First-principles data

r2SCAN+rVV10 run on As₂Se₃ (amorphous), one CH4 molecule, lowest-energy interstitial site of one cell, centre 2.63 Å from the nearest pristine host atom, shortest contact with the host H···Se 2.70 Å, static configuration (remark: a learned potential made the glass) finished: highest harmonic frequency of the guest (host atoms fixed) = 3130 1/cm, 2nd highest harmonic frequency of the guest (host atoms fixed) = 3120 1/cm, rigid-host harmonic frequency ω of guest mode 3 (in descending order of frequency) = 3100 1/cm, 4th highest harmonic eigenfrequency of the guest with the glass immobilised = 2990 1/cm, 5th highest harmonic eigenfrequency of the guest with the glass immobilised = 1520 1/cm, 6th highest harmonic eigenfrequency of the guest with the glass immobilised = 1510 1/cm
r2SCAN+rVV10 run on GeS₂ (amorphous), one H2O molecule, lowest-energy interstitial site of one cell, centre 2.37 Å from the nearest pristine host atom, shortest contact with the host O···Ge 2.00 Å, static configuration (remark: a learned potential made the glass; bonds of the glass change) finished: highest harmonic frequency of the guest (host atoms fixed) = 3290 1/cm, 2nd highest harmonic frequency of the guest (host atoms fixed) = 3190 1/cm, rigid-host harmonic frequency ω of guest mode 3 (in descending order of frequency) = 1520 1/cm, 4th highest harmonic eigenfrequency of the guest with the glass immobilised = 840 1/cm, 5th highest harmonic eigenfrequency of the guest with the glass immobilised = 740 1/cm, 6th highest harmonic eigenfrequency of the guest with the glass immobilised = 430 1/cm
r2SCAN+rVV10 run on amorphous Ga2O3, one Ar atom, at one cell's lowest site, centred 2.38 Å from the nearest atom of the undisturbed glass, closest contact Ar to O 2.64 Å, at rest (remark: a learned potential made the glass) finished: highest harmonic frequency of the guest (host atoms fixed) = 190 1/cm, 2nd highest harmonic frequency of the guest (host atoms fixed) = 170 1/cm, rigid-host harmonic frequency ω of guest mode 3 (in descending order of frequency) = 160 1/cm
r2SCAN+rVV10 run on normal-density SiO₂ continuous random network generated by bond switching, one HF molecule, at one cell's bottleneck, in a ring of 7 Si and 7 O atoms, centred 2.45 Å from the nearest atom of the undisturbed glass, closest contact H to O 1.62 Å, at the transition state (remark: the glass is a bond-switching model) finished: highest harmonic frequency of the guest (host atoms fixed) = 3530 1/cm, 2nd highest harmonic frequency of the guest (host atoms fixed) = 890 1/cm, rigid-host harmonic frequency ω of guest mode 3 (in descending order of frequency) = 490 1/cm, 4th highest harmonic eigenfrequency of the guest with the glass immobilised = 270 1/cm, 5th highest harmonic eigenfrequency of the guest with the glass immobilised = 170 1/cm
r2SCAN+rVV10 run on Hf₂Si₂O₅N₂ (amorphous), one He atom, at one cell's bottleneck, in a ring of 2 Hf, 2 Si, 1 N and 3 O atoms, centred 1.87 Å from the nearest atom of the undisturbed glass, closest contact He to O 2.06 Å, at the transition state (remark: a learned potential made the glass) finished: highest harmonic frequency of the guest (host atoms fixed) = 760 1/cm, 2nd highest harmonic frequency of the guest (host atoms fixed) = 590 1/cm